PET-OMat-S (machine-learned potential) run on Mg4PbP2Bi2 (P4/mmm) finished: formation energy = -0.17 eV/atom
PBEsol run on SnAu2 (Fm-3m) finished: formation energy = -0.02 eV/atom
r2SCAN run on NbSn2HfS8 (C2/m) finished: formation energy = -0.93 eV/atom
PET-OMat-S (machine-learned potential) run on Cu2AgPt2 (I4mm) finished: formation energy = -0.02 eV/atom
MACE-MPA-0 (machine-learned potential) run on ScCdSbS (R3m) finished: formation energy = -0.58 eV/atom
rSCAN run on Sn4Ge5Si5 (R3m) (remark: doubtful: it includes the strain energy of another functional's geometry) finished: formation energy = 0.12 eV/atom
r2SCAN+D3(BJ) run on La2OS2 (P4/nmm) finished: formation energy = -2.97 eV/atom
PET-MAD-S 1.6+D3(BJ) (machine-learned potential) run on Ga4HgAs4Se (R3m) finished: formation energy = -0.40 eV/atom
LDA run on Hg3MnSe4 (P-43m) finished: formation energy = -0.16 eV/atom
AM05 run on SnIn2S (Pmn2_1) (remark: doubtful: it includes the strain energy of another functional's geometry) finished: formation energy = -0.16 eV/atom
HSE06 run on Al2PtZn2IrMn2 (P-4m2) finished: formation energy = -0.52 eV/atom
r2SCAN+D3(BJ) run on KCd2BO3F2 (R32) (remark: doubtful: it includes the strain energy of another functional's geometry) finished: formation energy = -2.10 eV/atom